Within r2SCAN+rVV10//rev-vdW-DF2, Ta(HN(CH3)2)(NH)(ad) → Ta(NH)(ad) + HN(CH3)2(ad) (ε-TaN(10-11) slab, N termination) (remark: this method puts whole depositions too far uphill) is found to have a reaction energy (each species adsorbed separately) of -0.18 eV.

an isolated pair of neutral Sn and Pt atoms (lowest electronic state found, head-on collision, by centre-of-mass energy) was studied in scalar-relativistic Hartree-Fock (remark: not checked against measurements; lacks spin-orbit coupling, which matters here), where its distance of closest approach (at 1 eV) equals 2.047 Å, its distance of closest approach (at 3 eV) equals 1.942 Å, its distance of closest approach (at 10 eV) equals 1.757 Å, its distance of closest approach (at 30 eV) equals 1.542 Å, its distance of closest approach (at 100 eV) equals 1.269 Å and its distance of closest approach (at 300 eV) equals 1.013 Å.

La/Nb co-doped tetragonal HfO2 (P42/nmc) with 3.12% La and 3.12% Nb on the cation sites (fully relaxed, single Hf30LaNbO64 SQS) was studied in r2SCAN+rVV10 (remark: the tetragonal cell is distorted, and is tetragonal only on average), where its mean Born effective charge of La equals 4.24 e, its mean Born effective charge of Hf equals 5.24 e, its mean Born effective charge of Nb equals 5.90 e and its mean Born effective charge of O equals -2.61 e.

Within r2SCAN+rVV10, the reaction [C4H9S]* + Ru(dmbd)(CO)3 → [C4H9S]Ru(dmbd)(CO)2* + CO (Ru(dmbd)(CO)3 = tricarbonyl(2,3-dimethylbutadiene)ruthenium) at a full inhibitor layer of butanethiol (bound by BuSH → C4H9S* + ½ H2; 5.6 per nm²), less one molecule per cell, on TiN(100) (clean surface) (supercell area of 1.78 nm²) (remark: not checked against measurements; a spectator ligand has slipped on or left its metal; the reference layer relaxed to a lower form; the separated products may be too high) is found to have a reaction energy (from the separated reactants to the separated products) of 2.08 eV.

Intact adsorbed SiCl4 on pristine Rh(111) (adsorbed at a surface density of 1.01 × 10¹⁴ per cm²) was studied in r2SCAN on r2SCAN+rVV10 geometries (remark: at best metastable, as a reacted form is lower), where its work function with the adsorbate equals 4.29 eV.

A surface Cu atom (bonded to 9 Cu, and to F of the adsorbate; level with the adsorbate-free surface's top heavy atom; one of 3 alike) beside reacted FNO (split into F (on Cu) and NO (on Cu)) on pristine Cu(111) (adsorbed at a surface density of 1.14 × 10¹⁴ per cm²) was studied in RPBE ΔSCF on r2SCAN+rVV10 geometries (remark: its lab check passed, but had no case like this; other products may be lower), where its core-level Cu 2p3/2 binding energy (from the Fermi level, calibrated to one measured line) equals 932.36 eV and its core-level Cu 2p3/2 binding-energy shift (relative to the substrate's own line) equals -0.45 eV.

One CO2 molecule in hydrogen-free silicon oxycarbide glass with 9 atomic percent carbon (simulated as Si42C10O64) (bottleneck geometry for a single cell: centre to nearest atom of the empty glass 2.43 Å, ring composition 9 Si and 9 O, shortest guest–glass separation C···O 2.52 Å) was studied in rev-vdW-DF2 on r2SCAN+rVV10 geometries (remark: not checked against measurements; the glass is a bond-switching model; for the intact gas, which may also react with the glass), where its barrier to permeation (highest point of the easiest path through the glass, relative to the free gas) equals 0.36 eV and its barrier to diffusion (highest point of the easiest path through the glass, relative to the lowest site) equals 0.78 eV.

Within LAK with a full core hole on r2SCAN geometries, an O atom (neighbours Zn at 1.98 Å (which has 4 O), Zn at 1.99 Å (5 O), In at 2.04 Å (4 O), Zn at 2.18 Å (4 O); 3.21 Å from the defect) at an O vacancy (charge +2; the missing O was bonded to 2 In and 1 Ga; nearest metals Ga at 1.9 Å, In at 2.4 Å, In at 2.6 Å, Ga at 3.5 Å and Ga at 3.5 Å) in a-InGaZnO4 (cooling rate 270 K/ps) (broadened by 1 eV, energy scale aligned to the experimental peak of ZnO) (remark: such values missed their lab check; a learned potential made the glass) is found to have a peak energy of the O K-edge absorption (5th of 5 peaks) of 544.4 eV.

B solute atom at the [001] symmetric tilt Σ5 (310) grain boundary in face-centred cubic Ir (substitutional at an Ir site 1.1 Å from the GB plane, one solute per 0.94 nm²) was studied in r2SCAN (remark: this method missed its lab check; the solute relaxes over 1 Å off that site), where its segregation energy from an interstitial site in bulk Ir (negative if bound) equals -0.28 eV.

the reaction AlH2(iPr-amd)* → AlH(iPr-amd)* + H* on Al-terminated θ-CuAl2(001) (iPr-amd: N,N'-diisopropylacetamidinate) was studied in harmonic transition-state theory on RPBE//rev-vdW-DF2, where its log10 of the backward rate constant in s⁻¹ (300 °C, per site at unit coverages) equals 13.1 and its log10 of the reaction probability per collision from the gas (300 °C) equals -9.8.

gas-phase TiO(OH)⁺ production via e⁻ + TiO(OH)2 → TiO(OH)⁺ + OH + 2e⁻ was studied in B2GP-PLYP-D3(BJ)//ωB97X-D3(BJ) (remark: not checked against measurements), where its thermochemical threshold energy at 0 K equals 12.27 eV.

An O atom (bonded to 1 In, 1 Ga and 2 Zn; 3.41 Å from the defect) at an O vacancy holding two H (charge 0; as two H on metals; the missing O was bonded to 2 In and 1 Ga; nearest metals Ga at 1.8 Å, In at 2.1 Å, In at 2.4 Å, Ga at 3.4 Å and Zn at 3.5 Å) in a-In–Ga–Zn–O with cation ratio In:Ga:Zn = 3:1:2 was studied in r2SCAN (remark: such values missed their lab check; a learned potential made the glass), where its quadrupole coupling C_Q of ¹⁷O equals 2.21 MHz and its field-gradient asymmetry η equals 0.61.